Computed values

crystal  system  functional  remark  vacancy formation energy E_f (N2 reference at 0 K, no correction) [eV]
a shorted capacitor of wurtzite Al0.67Sc0.33N (0001) between Ti-ended TiN(111) electrodes  8 cation planes thick, ordered alloy with zigzag chains of the rarer cation, rock-salt TiN strained to fit the film, abrupt single-domain model, polarized from bottom to top, with one N vacancy in the layer of cation plane 5 from the bottom, one per 55 Å², neutral cell  PBEsol with a finer k-mesh on r2SCAN+rVV10 geometries  not checked against measurements; the electrode is strained by up to 5.6%  4.34
a shorted capacitor of wurtzite Al0.67Sc0.33N (0001) between Mo(110) electrodes  8 cation planes thick, ordered alloy with zigzag chains of the rarer cation, bcc Mo strained to fit the film, abrupt single-domain model, polarized from bottom to top, with one N vacancy in the layer of cation plane 6 from the bottom, one per 83 Å², neutral cell  RPBE on r2SCAN+rVV10 geometries  not checked against measurements  3.62